Task: estimate the OFR2 result for monoclinic C₄H₁₀N₄Se₂ in P2₁/c.
Answer: harmonic mean of the directional hole effective masses 1.755 m_e

Task: estimate the r2SCAN meta-GGA result for tetragonal ZrNbMo₂Cr₄C₄ in I4mm (at a pressure of 2.5 GPa).
Answer: mean density of states in a window of roughly ±0.4 eV centred on EF 0.597 states/eV per atom

Task: estimate the r2SCAN meta-GGA result for orthorhombic NiAl₃ (nickel trialuminide) in Pmmm (-2.4% biaxial strain parallel to (010)).
Answer: distance from Ni to its farthest first-shell neighbor 2.699 angstrom and ε⊥ (normal to the (010) plane) 1.989 %

Q: What does PBEsol+SOC give for rhombohedral Na₃ScCl₆ in R3 (using the Na₃LuCl₆ cell parameters) (remark: doubtful)?
A: The effective mass of electrons is 5.76 m_e.

Q: What does optB86b-vdW give for triclinic C₄H₂₀B₄Cl₂N₂O₆ in P1̄?
A: The computed direct gap Eg,dir is 3.901 eV.

Task: estimate the SCAN result for monoclinic HgAlGaSe₂Te₂ in C2.
Answer: computed band gap 1.26 eV

Q: What does rev-vdW-DF2 give for trigonal HfVS₃Te in P3m1 (+3% biaxial strain parallel to (0001))?
A: The net magnetization is 0.19 Bohr magnetons per atom.

Task: estimate the PET-OMAD-S (machine-learned potential) result for tetragonal Ta₅Ti₃ in P4/mmm.
Answer: E_form 0.06 eV/atom

Q: What does r²SCAN+rVV10 give for hexagonal SnAt₂ in P6₃mc?
A: The computed direct gap Eg,dir is 1.252 eV.

Task: estimate the r2SCAN meta-GGA result for orthorhombic CdSnO₂ in Pmm2.
Answer: effective mass of electrons 0.27 m_e

Task: estimate the TPSS result for Ge3SeTe2 in Pmmn (remark: doubtful).
Answer: effective mass of electrons 0.13 m_e

Task: estimate the DFT (PBEsol) result for orthorhombic Cs₂CaClI₃ in Immm.
Answer: B0 15 GPa